Computed values

r2SCAN with HSE06 band edges predicts that H on As's site in Al8SbAs7 [F-43m] (an ordered alloy, on the 24g site with 4 Al neighbours at a mean 2.47 Å) (remark: such peaks were too low in GaN) has a luminescence band maximum for radiative capture of an electron by the defect with charge +2 of 0.49 eV.